Calculated properties

| Crystal | Space group | System | Theory | Remark | Activation energy for Si-vacancy-mediated diffusion at equilibrium under Ni-rich conditions, referenced to the most stable site [eV] | Equilibrium activation energy Q for diffusion via Si vacancies in the Si-rich limit, measured from its lowest-energy site [eV] |
|---|---|---|---|---|---|---|
| NiSi | Pnma | Be in solid solution, chemical potentials bounded by the elemental phases or spontaneous vacancy formation, competing compounds not considered | RPBE on r2SCAN geometries | the same calculation in r2SCAN missed its lab check | 1.53 | 2.46 |